the aqueous etch step in which H2O, aided by H<sub>3</sub>PO<sub>4</sub>, breaks the Si-N bond of Si(OH)-NH at one corner of the silicon nitride model cage Si<sub>4</sub>(NH)<sub>6</sub> with H on the other corners (3 extra explicit H2O, [etchant] = 1 M, associative pathway) was studied in LC-ωPBE-D3(BJ)/SMD//B3LYP-D4 (remark: this method missed its lab check; in ωB97M-V/SMD it lies below a neighboring minimum, so is no barrier from that side), where its ΔG‡ of the Si-N bond-breaking transition state TS6 with respect to the separated reactants at 25 °C equals -21.0 kJ/mol. Within LC-ωPBE-D3(BJ)/SMD//B3LYP-D4, the breaking of the Si-N bond by NH<sub>2</sub>O⁻(aq) in SiN_x modeled as the cluster SiF<sub>3</sub>-NHSiH<sub>3</sub> (3 extra explicit H2O, [etchant] = 1 M, associative pathway) (remark: this method missed its lab check; no saddle was found, so a constrained structure stands in for it) is found to have a ΔG‡ of the Si-N bond-breaking transition state TS6 with respect to the separated reactants at 25 °C of -68.3 kJ/mol.